According to DFT (r2SCAN), ordered Li$_{4}$Sn$_{0.5}$Si$_{0.5}$O$_{4}$ in Amm2, #38 has a mean electron effective mass of 0.69 electron masses. According to DFT (PBEsol), AlGaTeSSe in Pc, #7 ([100]–[010] shear strain: +1.12%) (remark: doubtful: the result may have an error that comes from the set-up or the analysis) has a mean electron effective mass of 1.25 electron masses.